Calculated properties

rutile SnO2 (P42/mnm), interstitial Ag, in the lowest form on its migration path by PBEsol (remark: not checked against measurements) => ΔV_rel (q = +2, EF = EV) 14.5 Å³, relaxation volume (charge state +2, electron reservoir at the CBM) 31.7 Å³
corundum (aluminium oxide), interstitial Ru atom (Ruᵢ), charge 0, spin 1, about S6 symmetry, nucleus: Ru with 2 Al at 2.20 Å and 6 O at 2.22 Å, part of the defect and with the most spin by r2SCAN on HSE06 geometries (remark: the ground state is unsure) => ∫(ρ↑ − ρ↓) dV over the atom's Voronoi cell 1.584 electrons
*COOH → *CO₂ + *H over Rh(100) by optB88-vdW//rev-vdW-DF2 (remark: not checked against measurements) => reaction energy with each species adsorbed separately 0.09 eV
reaction Ir(EtCp)(cod)* + H* → Ir(cod)* + EtCpH* on Ir(211) precovered with 5.5 H per nm², 1.82 nm² cell, EtCpH: 1-ethylcyclopentadiene, cod: 1,5-cyclooctadiene by r2SCAN+rVV10//rev-vdW-DF2 (remark: the same calculation in rev-vdW-DF2 missed its lab check on clean surfaces' barriers; the barrier may be far too high, as the path may not begin at the reactant's lowest pose; the clean surface's value is doubtful; the barrier may be too low, as DFT didn't follow the whole path; the clean surface was searched harder than the layer; only an estimate, as no saddle converged; the clean surface's cell may differ in width) => transition-state energy relative to that on the clean surface, both referenced to the gas phase 3.18 eV
diamond cubic silicon (#227), complex formed by a substitutional Bi atom and a substitutional Bi atom (Bi_Si–Bi_Si), charge 0, atom: Si with 3 Si at 2.32 to 2.36 Å and 1 Bi at 2.60 Å, 2.6 Å from the defect by PBEsol ΔSCF on r2SCAN geometries (remark: such values missed their lab check; one k-point can split like atoms by about 0.3 eV; the frozen core may make Si's shifts 10 to 20% too large) => binding-energy shift of the Si 2p photoemission peak from its position in the defect-free material -0.04 eV
zinc-blende GaP (F-43m), O on P's site next to interstitial H, charge +1, spin 1/2, about Cs symmetry, nucleus: O with 1 H at 0.99 Å and 2 Ga at 2.03 to 2.04 Å, part of the defect, 3.17 Å from the atom with the most spin by DD-PBE0 on HSE06 geometries (remark: this charge is never the stable one) => isotropic hyperfine parameter a for ¹⁷O -122 MHz, electron–nuclear dipolar coupling constant T for ¹⁷O (A∥ = A_iso + 2T) -10.5 MHz, eQV_zz/h at the ¹⁷O nucleus 5.74 MHz, ∫(ρ↑ − ρ↓) dV over the atom's Voronoi cell 0.069 electrons
fluorine substituting for oxygen in amorphous indium zinc oxide with In:Zn = 1:2, O site originally coordinated by three Zn (1.92, 1.99, 2.08 Å) and one In (2.10 Å), EF at the CBM, referenced to ½F₂ and ½O₂ by r2SCAN (remark: a learned potential made the glass; not checked against measurements; one site in one model) => ΔEf (charge +1) -1.48 eV
cubic zinc-blende Al₀.₇₅Sc₀.₂₅N with 4.17% of the cations substituted by Ca and 4.17% by Si, stress-free, Al₃₂Sc₁₂Si₂Ca₂N₄₈ SQS supercell, one configuration by r2SCAN (remark: not checked against measurements) => energy above the wurtzite phase 124.1 meV per formula unit